Calculated properties

## clean (100) surface of silicon with buckled dimers in a p(2×2) arrangement, one impact of a neutral 25 eV H atom, projectile launched perpendicular to the surface, aimed to miss top-layer silicon by 1.79 Å and silicon 1.4 Å deep by 0.84 Å, 0 K substrate, depths taken from the highest host atom, negative above it
r²SCAN molecular dynamics results
remark: the pseudopotentials make the closest collision's repulsion too low; one trajectory, not a mean
projectile kinetic energy at 0.1 fs: 25.13 eV
projectile kinetic energy at 1 fs: 25.34 eV
projectile kinetic energy at 1.9 fs: 25.72 eV
projectile kinetic energy at 2.8 fs: 26.12 eV
projectile kinetic energy at 3.7 fs: 26.15 eV
projectile kinetic energy at 4.6 fs: 24.00 eV

## α-cristobalite SiO2(101) with 2.4 trimethylsilyl ether groups/nm² and 2.4 OH/nm², one impact of a neutral 50 eV Ar atom, incident along the normal, on a line that passes 1.79 Å from H 0.4 Å above the top and 1.19 Å from H 0.1 Å below the top, slab at 0 K, depths below the host's highest atom, negative above it
r²SCAN molecular dynamics results
remark: one trajectory, not a mean
projectile kinetic energy at 423 fs: 0.07 eV